MgPb₂SnSe₄ (#10) by GGA-PBEsol -> formation energy -0.7 eV per atom
Pd₂AgS₃ (#164) by HSE06 -> formation energy -0.3 eV per atom